CH3CH2O adsorbed on Mo(110) precovered with 1.7 PhEt per nm², 1.75 nm² cell, PhEt: ethylbenzene
functional: rev-vdW-DF2
remark: the search may have missed a lower arrangement of the layer
shortest O-Mo distance (adsorbate O, surface Mo): 2.14 Å
d(C–H) in the adsorbate: 1.10 Å
d(C–C) in the adsorbate: 1.51 Å
d(C–O) in the adsorbate: 1.45 Å